Crystal	Symmetry	System	Method	Result	experiment
Ag2Zn7	Cmcm	-	r2SCAN	heat of formation 0.0 eV per atom	-
Nb36GaSi23	Pmm2	-	r2SCAN	net magnetization 0.0 Bohr magnetons per atom	-
SrNi4O8	R-3m	-	r2SCANh	heat of formation -1.4 eV per atom	-
magnesium orthovanadate (Mg3V2O8)	Cmce	-	r2SCAN+U	mean atomic volume 11 Å3/atom	-
zinc-blende mercury selenide	F-43m	-	r2SCAN+rVV10	bulk modulus 53 GPa	bulk modulus 50 GPa (zincblende)
AgAsO3	R-3	-	r2SCAN	rigidity modulus 32 GPa; Young's modulus 88 GPa	-
Lu7Y8MnO16(O2)8	P1	-	r2SCAN	theoretical VBM–CBM gap 1.8 eV	-
Zr2N	P42/mnm	(211) surface	r2SCAN	workfunction 3.1 eV	-
La5Ge3N	P63/mcm	-	r2SCAN+rVV10	mass per unit volume 6.50 g/cm3; decomposition energy (negative if stable) 23 meV/atom; cohesive energy 5.33 eV per atom; DOS at the Fermi level 0.14 per eV per atom	-
Ni2GaO4 (310)	Fd-3m	-	r2SCAN	specific surface energy 1.5 J/m²	-
Y4Se3	Cmmm	-	r2SCAN	heat of formation -1.7 eV per atom	-
Fe3Co4Ga	P4/mmm	-	r2SCAN	square root of the Fermi-surface average of v_F² 9.09 10⁵ m/s; a-axis plasma energy ħω_p 5.54 eV; intraband plasma frequency for b-axis polarisation 5.54 eV; Drude plasma frequency for E ∥ c 5.90 eV	-
Nd2FeCo17Si8	Fmmm	-	r2SCAN	mass per unit volume 7.54 g/cm3; decomposition energy (negative if stable) 31 meV/atom; DOS at the Fermi level 0.34 per eV per atom	-
BeGa2S4	I-42m	-	r2SCAN	mass per unit volume 3.40 g/cm3; decomposition energy (negative if stable) -16 meV/atom; cohesive energy 3.97 eV per atom	-
ordered Ga0.5Al0.5N (210)	Pna2_1	-	r2SCAN	specific surface energy 2.2 J/m²	-
PrCuS2	P2_1/c	-	r2SCAN	rigidity modulus 41 GPa; Young's modulus 105 GPa	-